## the W-terminated WC-type WC(0001) / fcc Cu(111) junction, listed from the bottom up, matched at 3:4 surface cells, strained by up to 0.1%, each crystal's close-packed rows turned from the last one's by 30°
r2SCAN meta-GGA results
remark: an idealized interface
net Bader charge per unit area of the lower WC: 2.3 e/nm²
upper copper net Bader charge per unit area: -2.3 e/nm²